orthorhombic Pd3Se (space group Immm) by r²SCAN => unscreened Drude plasma energy 5.31 eV, lowest principal unscreened plasma frequency 4.47 eV, energy of the lowest-lying plasmon 16.95 eV, localized surface plasmon resonance quality factor −ε_1/ε_2 at 633 nm 0.00, absorptance averaged over the solar spectrum in the opaque limit 39 %, visible light transmission (VLT) through a 10 nm film 21 %
orthorhombic Ga3La2Zn (space group Fmmm) by r²SCAN => shortest Zn–Ga distance 2.49 Å, shortest La–Ga distance 3.33 Å
Ruddlesden-Popper Sr3Fe2O6 (space group I4/mmm) by r²SCAN+U => average electron effective mass 1.30 mₑ
hexagonal CaNi2Si (space group P63/mmc) by r²SCAN => electric field gradient (EFG) V_zz at calcium nuclei -3.87 ×10²¹ V/m², (V_xx − V_yy)/V_zz at the Ca site 0.00, Ca NQCC (absolute value) 3.82 MHz, highest ν_NQR(Ca) 0.819 MHz, electric field gradient (EFG) V_zz at nickel nuclei 3.89 ×10²¹ V/m², (V_xx − V_yy)/V_zz at the Ni site 0.00